Simulation summary

formula, space group, functional, structural energy difference relative to the I-43d form [meV atom⁻¹]
Hf3N4, Fd-3m, r2SCAN, -64.35